Simulation summary

The (101̄1) surface of Pd₂CuAg (space group R3̄m) was studied in r2SCAN+rVV10, where its surface energy equals 1.80 J/m².
Na₄Sn₂Ge₃O₁₂ (space group R3̄c) was studied in r2SCAN, where its energy of formation equals -1.90 eV per atom.
The (011̄1) surface of Mg₃Ta₄O₁₂F₂ (space group P3) was studied in r2SCAN, where its surface energy equals 1.20 J/m².
Within r2SCAN, a dilute Cu solute in Zr2Ta3C3N (space group P3m1) is found to have a heat of solution of Cu of 2.69 eV, a heat of solution of Cu at saturation of 2.69 eV, a change of volume by one atom of Cu of -2.8 Å³ and an excess of the heat at saturation over that from the element of 0.00 eV.
The (100) surface of Al₈SnO₁₄ (space group C2/m) (on: cation) was studied in r2SCAN, where its adsorption energy of H2O on a metal or metalloid ion equals -0.81 eV, its adsorption energy of NH3 on a metal or metalloid ion equals -1.04 eV and its adsorption energy of H2O on a metal or metalloid ion less that of NH3 equals 0.23 eV.
Within r2SCAN, KBC₇ (space group P6/mmm) is found to have an energy of formation of -0.05 eV per atom.
Within r2SCAN+rVV10, MgTa₆S₃ (space group I4/mmm) is found to have a volume of 17.7 Å³ per atom.
W₉Si₁₈N₃₆F (space group P3m1) was studied in r2SCAN, where its density equals 5.82 g/cm³, its cohesive energy equals 6.27 eV/atom and its states at Fermi level equals 0.055 per eV per atom.
Gd₂₅Mo₃O₄₈ (space group R3̄) was studied in r2SCAN, where its bulk modulus equals 147 GPa.
The (011̄3) surface of YAlSi₂ (space group P3̄m1) was studied in r2SCAN, where its surface energy equals 0.88 J/m².
Within r2SCAN, the (110) surface of CrV2O5 (space group Cmcm) is found to have a surface energy of 0.99 J/m².
Within r2SCAN+rVV10, PbSn3Nb4O12F4 (space group P-1) is found to have an energy of formation of -2.60 eV per atom.
Within HSE06, SrYbBe₄N₄ (space group I422) is found to have a theoretical least direct gap of 1.64 eV, a theoretical band gap with spin-orbit coupling of 0.98 eV and a density of 5.22 g/cm³.
Within r2SCAN, Sr₃LuHfO₅N (space group Cc) is found to have a density of 7.01 g/cm³, an energy above competing phases of 121 meV/atom and a cohesive energy of 6.19 eV/atom.
PtScTe (space group P-3m1) was studied in r2SCAN, where its energy of formation equals -0.98 eV per atom.
Be₂TeSe (space group Pna2₁) was studied in HSE06+D3, where its volume equals 18.7 Å³ per atom.
La₆Nd₄Ir₂₃ (space group C2/m) (slab: large) was studied in RPBE (remark: −0.66 eV and −1.03 eV on other faces), where its adsorption energy of N by RPBE equals -0.99 eV.
CaSiN₂ (space group Pbca) was studied in r2SCAN, where its energy of formation equals -1.43 eV per atom.
Within r2SCAN, the (010) surface of Ru₃Al₂Si (space group Cmmm) is found to have a surface energy of 2.44 J/m².
Bi6Zn2Te4Se2S5 (space group P-3m1) was studied in r2SCAN+rVV10, where its volume equals 28.3 Å³ per atom.
Within the RPA on parting layers (on PBEsol's orbitals, with r2SCAN+rVV10's spacing and relaxation), SnHPO₃ (space group Cc) is found to have an exfoliation energy by the RPA of 15.6 meV/Å².
GaO(OH) (space group P6₃mc) was studied in r2SCAN+rVV10, where its density-of-states mass of the electrons equals 0.32 mₑ, its density-of-states mass of the holes equals 13.37 mₑ, its electrons' least distance to the next band, among the states near their edge equals 1.88 eV, its electron mass in the lightest direction equals 0.30 mₑ, its electron mass in the heaviest direction equals 0.39 mₑ and its distance from the electrons' edge to the other spin's equals 0.00 eV.
BeCo₂Al₆O₁₂ (space group R3̄m) was studied in r2SCAN+U, where its shear modulus equals 116 GPa and its Young's modulus equals 295 GPa.
A neutral N vacancy in CeHfO2N (space group Pna21) was studied in r2SCAN, where its change of the net moment by a vacancy equals 0.16 μB.
The (0001) surface of 2Ha-TaSe₂ was studied in r2SCAN+rVV10, where its ionization potential equals 5.71 eV.
Th₃Cu₃Be₂Si (space group P6̄2m) was studied in r2SCAN, where its density equals 8.91 g/cm³, its cohesive energy equals 4.86 eV/atom and its states at Fermi level equals 0.649 per eV per atom.
Within r2SCAN, ScTaN (space group P6₃mc) is found to have a volume of 14.2 Å³ per atom.
CoNi₂ (space group R3̄m) was studied in r2SCAN, where its energy of formation equals 0.01 eV per atom.
Within r2SCAN+rVV10, Na₂AuAs (space group Cmcm) is found to have a bulk modulus of 36 GPa.
CdPdHf₂O₇ (space group Cmcm) was studied in r2SCAN+rVV10, where its energy of formation equals -2.49 eV per atom.
Within r2SCAN+U+rVV10, CsMoReO7 (space group Cc) is found to have a net moment of 0.00 μB per atom.
Cs₃RbTlAl₃S₈ (space group C2) was studied in r2SCAN, without spin-orbit coupling, averaged at 300 K, over all directions, where its mean hole mass equals 4.85 mₑ.